Calculations on an H on metal at an O vacancy holding one H (charge -1; with two electrons trapped on metals) in gallium zinc oxide (amorphous, 1 Ga per 1 Zn) with r2SCAN (remark: such values missed their lab check, which had only other elements; a learned potential made the glass; some sites may ionize in a larger cell; some sites aren't minima in HSE06; some sites include a lasting rearrangement of the glass) yield a size of the quadrupole coupling C_Q of ²H (mean over the 11 sites where it's bonded to 1 Ga and 1 Zn) of 0.067 MHz and a size of the quadrupole coupling C_Q of ²H (mean over the 8 sites where it's bonded to 2 Zn) of 0.070 MHz.
Calculations on gaseous Se(OMe)2 (name: dimethoxoselenium) with binary-encounter-Bethe (BEB) theory on G0W0 levels//ωB97X-D3(BJ) (remark: not checked against measurements) yield an electron-impact ionization rate coefficient (Maxwellian electrons, kT = 2 eV) of 4.3e-16 m³/s, an electron-impact ionization rate coefficient (Maxwellian electrons, kT = 3 eV) of 3.1e-15 m³/s, an electron-impact ionization rate coefficient (Maxwellian electrons, kT = 5 eV) of 1.8e-14 m³/s and an electron-impact ionization rate coefficient (Maxwellian electrons, kT = 10 eV) of 9.3e-14 m³/s.
Calculations on a free-standing (001) slab of polar orthorhombic (Pca21) Hf<sub>0.5</sub>Zr<sub>0.5</sub>O<sub>2</sub> with 4 cation layers (polar axis c, Hf and Zr in alternate planes, with 2 H2O taken up on each face per 26 Å² cell) with r²SCAN+rVV10 (remark: not checked against measurements; it may have no barrier to the lower form; only metastable) yield a mean bond length of O bound to 4 cations (at the polarization's positive face) of 2.21 Å, a mean Bader charge of O bound to 4 cations (at the polarization's positive face) of -1.34 e, a mean bond length of OH bound to 2 cations (at the polarization's positive face) of 2.20 Å and a mean Bader charge of OH bound to 2 cations (at the polarization's positive face) of -0.70 e.
With PBEsol ΔSCF on r²SCAN+rVV10 geometries, we obtain for a Hf atom (in C11H13Hf; bonded to 11 C, and to F of the surface) of reacted HfCp2Me2 (split into C11H13FHf (with F from the slab, with no bond to the surface) and CH3 (on Si)) on (0001) surface of β-Si<sub>3</sub>N<sub>4</sub> with 6.0 F/nm² and 6.0 NH/nm² (coverage 0.67 per nm²) (remark: not checked against measurements; other products may be lower; less sure for a transition metal in a compound) a core-level Hf 4f7/2 binding-energy shift (relative to Hf bonded to 12 C in gaseous HfCp2Me2) of 0.42 eV.
With r²SCAN+rVV10, we obtain for a short-circuited Ir(111)/Hf<sub>0.5</sub>Zr<sub>0.5</sub>O<sub>2</sub>(111)/Ir(111) capacitor with the film in the ferroelectric Pca2_1 phase (6 cation planes thick, ordered alloy, fcc Ir strained to fit the film, abrupt single-domain model, polarization counted from cubic fluorite, with 1/2 N added for each outermost cation at its top interface) (remark: not checked against measurements; such voltages were far off in lab checks, mostly with the wrong sign) a built-in voltage (top electron barrier minus bottom, at zero displacement field) of 0.36 V.
With ωB97M-V/SMD//B3LYP-D4 with no outer waters, we obtain for [CuF<sub>4</sub>(H<sub>2</sub>O)<sub>2</sub>]⁻(aq) (octahedral, triplet) a lowest Wiberg bond order from Cu to F of 0.27, a highest Wiberg bond order from Cu to F of 0.34 and a Wiberg bond order from Cu to water of 0.15.
With harmonic transition-state theory on rev-vdW-DF2, we obtain for the reaction Ni(CH2CHCH2)(Cp)* → Ni(Cp)* + CH2CHCH2* on Si-terminated NiSi2(111) precovered with 2.6 N(CH3)2 per nm² (1.15 nm² cell) (remark: this method missed its lab check on clean surfaces' barriers; may be too fast, as any rise to the separated fragments isn't counted) a log10 of the forward rate constant in s⁻¹ (200 °C) of 10.2, a log10 of the forward rate constant in s⁻¹ (300 °C) of 10.8, a log10 of the forward rate constant in s⁻¹ (400 °C) of 11.2 and a log10 of the reaction probability per collision from the gas (300 °C, if the layer doesn't block it) of 0.0.
Calculations on a W<sub>Si</sub> center in 3C-silicon carbide (F-43m) (3C polytype, charge +1, spin 1/2, about D2d symmetry, nucleus: Si with 4 C at 1.88 to 1.89 Å, 5.34 Å from the atom with the most spin, mean of 8 alike) with PBEsol on HSE06 geometries (remark: not a gapped ground state in this method; the isotropic part lacks core polarization) yield an isotropic ²⁹Si hyperfine coupling a of -1.96 MHz and an axial ²⁹Si hyperfine coupling b (A∥ = a + 2b) of -0.07 MHz.
With rev-vdW-DF2, we obtain for the reaction Ir(EtCp)(chd)* + O* → Ir(chd)* + cyclo[C(CH2CH3)(O)CHCHCHCH]* on Ir(111) precovered with 5.0 O per nm² (1.61 nm² cell, chd: 1,3-cyclohexadiene) (remark: this method missed its lab check on clean surfaces' barriers; an adsorbed state may be short-lived; the path may rise further; only an estimate, as no saddle converged) an activation barrier from the separately adsorbed reactants of 1.14 eV.
Calculations on CH<sub>3</sub>CH<sub>2</sub>I* → CH<sub>3</sub>CHI* + H* on Rh(111) precovered with 3.0 PF<sub>3</sub>/nm² (1.01 nm² cell) with harmonic transition-state theory on rev-vdW-DF2 (remark: this method missed its lab check on clean surfaces' barriers; the barrier may be too high, as the path starts above the reactants' lowest state; only an estimate, as no saddle converged; may be too fast, as any rise to the separated fragments isn't counted; a reactant or product has no intact minimum; further bonds break past the saddle) yield a log10 of the forward rate constant in s⁻¹ (200 °C) of 5.3, a log10 of the forward rate constant in s⁻¹ (300 °C) of 6.6 and a log10 of the forward rate constant in s⁻¹ (400 °C) of 7.5.
Calculations on a V_N–2F complex near the Si<sub>2</sub>N<sub>2</sub>O/Si(001) interface (0.2 Å into the Si from interface 1) with HSE06 (remark: one site in one model; one charge is only metastable; includes a wider rearrangement of the stack; this method missed its lab check) yield a transition level above valence band of Si (+1/0) of 1.20 eV and a transition level above valence band of Si (0/-1) of 1.51 eV.
Calculations on the gas-phase dissociation Sn(Me-amd)2⁺ → Sn(Me-amd) + Me-amd⁺ (rearranged) (Me-amd: N,N'-dimethylacetamidinato) with ωB97M-V//ωB97X-D3(BJ) (remark: not checked against measurements) yield a dissociation energy at 0 K of 4.67 eV.
With HSE06, we obtain for a Ni<sub>Ti</sub> center in rutile titanium dioxide (P4<sub>2</sub>/mnm) (net spin 1 μB at charge -1 and 2 μB at charge -2) (remark: depends on the cell's size) a transition level above valence band (-1/-2) of 0.82 eV and a transition level below conduction band (-1/-2) of 2.60 eV.
Calculations on the aqueous half-reaction [Cu(C4H5NO4)(H2O)2] + e⁻ ⇌ [Cu(C4H5NO4)(H2O)]⁻ + H2O (ligand, in any protonation state: L-aspartate) with r²SCAN-D4/SMD//B3LYP-D4 with no outer waters and a literature proton hydration energy (remark: the same calculation in ωB97M-V/SMD missed its lab check; the method's mean absolute error on like measurements is 0.26 V) yield a standard reduction potential vs SHE of -0.21 V.
With PBEsol at r²SCAN's lattice, we obtain for Sn<sub>Ga</sub>–F<sub>N</sub> in wurtzite gallium nitride (P6<sub>3</sub>mc) (charge +1, C1 but nearly Cs symmetry, atom: the defect's F, with 3 Ga as neighbours) a single-atom (Einstein) wavenumber (stiffest axis, with all other atoms held) of 322 cm-1.
Calculations on a C atom (in CH3O3S; bonded to 3 H and S) of the adsorbed product of the step OH* + MeSO3H → O3SMe* + H2O on hydroxyl-terminated bixbyite Y<sub>2</sub>O<sub>3</sub>(111) with 3.1 bridging OH groups per square nanometer (coverage 0.52 per nm²) with r²SCAN+rVV10 (remark: the product may have lower forms) yield a bond length C-H of 1.09 Å, a bond length C-S of 1.76 Å and a height above the adsorbate-free surface's top heavy atom of 3.0 Å.
With ωB97M-V/C-PCM//B3LYP-D4, we obtain for the aqueous-phase oxidation of Si(OH)F-Si at its Si-Si bond (edge site, H-passivated Si10 cluster, (100) model) by H<sub>2</sub>O<sub>2</sub> with HF (3 further explicit waters, etchant at 1 mol/L, its parts already together, multistep oxidation) (remark: this method missed its lab check; the change with temperature is unreliable) a log10 of the Eyring rate per bond in s⁻¹ (80 °C, 1 mol/L of preassociated etchant) of 0.5.
Calculations on HfCpCl3 adsorbed on Si-terminated HfSi(210) (axes b < c < a) with rev-vdW-DF2 yield a shortest bond from adsorbate Hf to surface Si of 2.77 Å, a shortest bond from adsorbate Hf to surface Hf of 3.45 Å, a shortest bond from adsorbate Cl to surface Hf of 2.46 Å, a longest Hf-C bond length within the adsorbate of 2.58 Å, a longest C-C bond length within the adsorbate of 1.43 Å and a longest Hf-Cl bond length within the adsorbate of 2.68 Å.
Calculations on a C atom (bonded to 2 O, and to O of the surface) of intact adsorbed CO2 on hydroxylated wurtzite ZnO(0001) with a bridging OH density of 5.6 × 10¹⁴ cm⁻² (coverage 0.92 per nm²) with PBEsol ΔSCF on r²SCAN+rVV10 geometries (remark: the slab has an unscreened polarization field; the slab's own field lowers the top's lines by roughly 0.2 eV against the substrate's; a bond of the surface opens; less sure, as electrons probably drifted into a level that the hole pulls down) yield a core-level C 1s binding energy (from the vacuum level of the adsorbate-free surface, calibrated to one measured line) of 291.91 eV.
Calculations on dissolved Cu in Ni3Si (Pm-3m) (rich limits set by the pure elements or spontaneous vacancies, ignoring other compounds) with PBEsol on r²SCAN geometries (remark: the same calculation in r2SCAN missed its lab check; this route is in doubt) yield an equilibrium activation energy of diffusion by Ni vacancies, from its most stable site (Ni-rich) of 2.74 eV and an equilibrium activation energy of diffusion by Ni vacancies, from its most stable site (Si-rich) of 2.03 eV.
With r2SCAN, we obtain for Be on Ga's site next to Se on As's site in zinc-blende GaAs (F-43m) (in its lowest form at each charge) a relaxation volume (charge 0) of -10.0 Å³, a slope of the formation energy with tensile biaxial strain in the (001) plane (charge 0) of 52 meV/%, a slope of the formation energy with tensile strain under uniaxial stress along [110] (charge 0, minimum over orientations) of 25 meV/% and a slope of the formation energy with tensile strain under uniaxial stress along [110] (charge 0, maximum over orientations) of 26 meV/%.
Calculations on the elementary step acac* → CH<sub>3</sub>CCHC(CH<sub>3</sub>)O* + O* on Ni<sub>2</sub>Al<sub>3</sub>(10-11) (Al-terminated) (acac: acetylacetonate) with harmonic transition-state theory on r²SCAN+rVV10//rev-vdW-DF2 (remark: the same calculation in rev-vdW-DF2 missed its lab check on barriers) yield a log10 of the forward rate constant in s⁻¹ (200 °C) of 9.7, a log10 of the forward rate constant in s⁻¹ (300 °C) of 10.1, a log10 of the forward rate constant in s⁻¹ (400 °C) of 10.5 and a log10 of the backward rate constant in s⁻¹ (300 °C, per site at unit coverages) of -1.8.
With HSE06, we obtain for Ti<sub>Hf</sub>–Mg<sub>Hf</sub> in orthorhombic HfO<sub>2</sub> (hafnium oxide) (Pca2<sub>1</sub>) (charge -1, spin 1/2, about C1 symmetry, nucleus: Hf with 7 O at 2.03 to 2.27 Å, 2.24 Å from the atom with the most spin) (remark: this charge is never the stable one; the electron may be partly the host's own) a net spin on the atom (in its Voronoi cell) of -0.012 electrons, a net p spin on the atom (in its PAW sphere) of -0.001 electrons and a net d spin on the atom (in its PAW sphere) of -0.011 electrons.
Calculations on wet-chemical Si-H bond oxidation by aqueous PAA (peracetic acid) in a SiH<sub>2</sub>(SiH<sub>3</sub>)-H cluster representing silicon (3 further explicit waters, etchant at 1 mol/L, one-step oxidation) with LC-ωPBE-D3(BJ)/SMD//B3LYP-D4 (remark: this method missed its lab check) yield a Gibbs energy barrier at 25 °C (largest rise from the reactants or any minimum reached first) of 159.8 kJ/mol and a log10 of the Eyring rate per bond in s⁻¹ (25 °C, 1 mol/L of etchant) of -15.2.